Hf3Zr3FeTe2 [P-62m] was studied in r2SCAN meta-GGA, where its states at Fermi level with spin-orbit coupling equals 0.58 per eV per atom.

Within r2SCAN+rVV10, SbAs [R-3m] is found to have a states at Fermi level with spin-orbit coupling of 0.07 per eV per atom.

Within r2SCAN+rVV10, SrSbAs [P21/m] is found to have a states at Fermi level with spin-orbit coupling of 0.02 per eV per atom.

Within r2SCAN meta-GGA, KPt2Pb2 [C2/m] is found to have a states at Fermi level with spin-orbit coupling of 0.51 per eV per atom.

W8Fe [I4/mmm] was studied in r2SCAN meta-GGA, where its states at Fermi level with spin-orbit coupling equals 0.33 per eV per atom and its cohesive energy with spin-orbit coupling equals 7.17 eV/atom.

HfVCAs [P63mc] was studied in r2SCAN meta-GGA, where its states at Fermi level with spin-orbit coupling equals 0.18 per eV per atom.

K2TlCu2Cl7 [I4/mmm] was studied in r2SCAN+rVV10, where its states at Fermi level with spin-orbit coupling equals 0.21 per eV per atom.

Within r2SCAN meta-GGA, Hf3RhO [Cmcm] is found to have a states at Fermi level with spin-orbit coupling of 0.41 per eV per atom and a cohesive energy with spin-orbit coupling of 6.75 eV/atom.

Within r2SCAN meta-GGA, ScHfC [Pmmn] is found to have a states at Fermi level with spin-orbit coupling of 0.62 per eV per atom and a cohesive energy with spin-orbit coupling of 6.57 eV/atom.

Within r2SCAN meta-GGA, Ti6IrZn [Amm2] is found to have a states at Fermi level with spin-orbit coupling of 0.77 per eV per atom and a cohesive energy with spin-orbit coupling of 4.79 eV/atom.

Within r2SCAN meta-GGA, Zr6PtO [P-1] is found to have a states at Fermi level with spin-orbit coupling of 0.90 per eV per atom and a cohesive energy with spin-orbit coupling of 6.16 eV/atom.

Within r2SCAN meta-GGA, Zr2RuPt5 [Pbam] is found to have a states at Fermi level with spin-orbit coupling of 0.59 per eV per atom and a cohesive energy with spin-orbit coupling of 6.34 eV/atom.

Within r2SCAN meta-GGA, LaNiSb2 [P4/nmm] is found to have a states at Fermi level with spin-orbit coupling of 0.67 per eV per atom.

Hf2RuPd [Fm-3m] was studied in r2SCAN meta-GGA, where its states at Fermi level with spin-orbit coupling equals 0.73 per eV per atom.

Within r2SCAN+rVV10, Sn4As3Se [Cmmm] is found to have a states at Fermi level with spin-orbit coupling of 0.36 per eV per atom.

Within r2SCAN+rVV10, RbNiUSe3 [Cmcm] is found to have a states at Fermi level with spin-orbit coupling of 0.37 per eV per atom.